Calculated properties

Calculations on CaYPS (R3m, rhombohedral) with DFT (PBEsol) yield an elastic stiffness c13 of 43.34 GPa, an elastic stiffness c33 of 120.3 GPa, an elastic stiffness c44 of 56.29 GPa, a Hill-averaged Poisson ratio of 0.218, a polycrystalline longitudinal sound velocity of 6.209 km s⁻¹ and a shear sound speed (polycrystalline) of 3.727 km s⁻¹.
With DFT (PBEsol), we obtain for ordered InP0.8As0.2 (I-4, tetragonal) an elastic stiffness c13 of 51.04 GPa, an elastic stiffness c33 of 91.50 GPa, an elastic stiffness c44 of 41.55 GPa, a Hill-averaged Poisson ratio of 0.292, an estimated Vickers hardness (empirical correlation) of 4.699 GPa and a polycrystalline longitudinal sound velocity of 4.626 km s⁻¹.
Calculations on PdAuCu2 (R3m, rhombohedral) with DFT (PBEsol) yield an elastic stiffness c13 of 129.8 GPa, an elastic stiffness c33 of 266.3 GPa, an elastic stiffness c44 of 48.96 GPa, a Hill-averaged Poisson ratio of 0.368, a polycrystalline longitudinal sound velocity of 4.359 km s⁻¹ and a shear sound speed (polycrystalline) of 1.994 km s⁻¹.
With DFT (PBEsol), we obtain for NaSrP (P4/nmm, tetragonal) an elastic stiffness c13 of 15.67 GPa, an elastic stiffness c33 of 44.62 GPa, an elastic stiffness c44 of 4.52 GPa, a Hill-averaged Poisson ratio of 0.314, a polycrystalline longitudinal sound velocity of 4.097 km s⁻¹ and a shear sound speed (polycrystalline) of 2.135 km s⁻¹.